First-principles data

Calculations on the hydroxylated (-111) surface of monoclinic HfO$_{2}$ (2.3 μ1-OH and 2.3 bridging OH per nm²) with 6.1 HCl per nm² adsorbed (1.31 nm^2 surface supercell) with r2SCAN+rVV10 yield a ⟨q$_{Bader}$⟩, added H, CN_O = 1 of 0.63 e and an average H–O bond length of added H bonded to 1 O of 0.983 Å.